Compound, Space group, Method, Remark, Highest phonon wavenumber at q = 0 (without LO–TO splitting) [1/cm]
Pb5C4Ge, I-4m2, PBEsol, without LO-TO splitting, 509